First-principles data

Q: What does PBEsol+D3 give for orthorhombic InAl₄As₃Sb₂ (space group Imm2) (remark: doubtful: it includes the strain energy of another functional's geometry)?
A: The formation energy per atom is -0.25 eV/atom.

Q: What does hybrid DFT (HSE06) give for hexagonal HfMoAs (space group P-62m) (remark: doubtful: it includes the strain energy of another functional's geometry)?
A: The formation energy per atom is -0.80 eV/atom.

Task: estimate the vdW-DF-cx result for orthorhombic CuSbSe (space group Pmn2₁) (remark: doubtful: it includes the strain energy of another functional's geometry).
Answer: formation energy per atom -0.04 eV/atom

Q: What does DFT (r2SCAN) give for Sr2Au2Sb (space group Immm)?
A: The formation energy per atom is -0.88 eV/atom.